First-principles data

We ran BEEF-vdW on rev-vdW-DF2 geometries on an ordered monolayer of the carboxylic acid C5H10O2 (R-COOH → RCOO* + ½ H2, R = butyl) on bare Pd(111) surface (packing density 3.81 molecules/nm², 1 per supercell) (remark: not checked against measurements; r2SCAN+rVV10's magnetism here may be an artefact) and found that its energy of reaction per attached molecule starting from the unfunctionalised substrate and the gas (negative if downhill) is -0.13 eV and its work function Φ of the uncoated substrate is 5.47 eV.
We ran rev-vdW-DF2 on an ordered monolayer of the amine C10H6F17N (R-NH2 → RNH2*, R = 1H,1H,2H,2H-perfluorodecyl) on bare CoSi2(111), ending in a Si-Co-Si trilayer (packing density 2.34 molecules/nm², 2 per supercell) (remark: not checked against measurements) and found that its energy of reaction per attached molecule starting from the unfunctionalised substrate and the gas (negative if downhill) is -1.68 eV, its reaction energy per unit area relative to the uncoated surface and gas-phase molecules (negative = favorable) is -3.9 eV/nm² and its work function Φ of the uncoated substrate is 5.31 eV.